PBEsol gives Al₂Mo₃ (P4/mbm) a reflectivity R(λ = 589 nm) of 49.27 %, a refractive index n (λ = 589 nm) of 4.067 and a refractive index n (λ = 193 nm) of 1.565.
rev-vdW-DF2 gives A7 P (R-3m) ((0001) plane strained biaxially by -1%) a reflectivity R(λ = 589 nm) of 59.78 %, a refractive index n (λ = 589 nm) of 4.547, an absorption index k at 589 nm of 3.801, a refractive index n (λ = 193 nm) of 1.033 and an absorption index k at 193 nm of 3.061. Measurements on unstrained P (I-43m) find a refractive index of 2.1442 (at 589 nm, isotropic form).
AM05 gives ZnHg₂SeTe₂ (P3m1) (pressurized to 6 GPa) a reflectivity R(λ = 589 nm) of 35.68 %, a refractive index n (λ = 589 nm) of 3.504, a refractive index n (λ = 193 nm) of 1.518 and an absorption index k at 193 nm of 2.153.
WC gives Pt3AgZn2 (P4/mmm) a reflectivity R(λ = 589 nm) of 57.41 %, a refractive index n (λ = 589 nm) of 2.666, an absorption index k at 589 nm of 3.406, a refractive index n (λ = 193 nm) of 1.686 and an absorption index k at 193 nm of 1.655.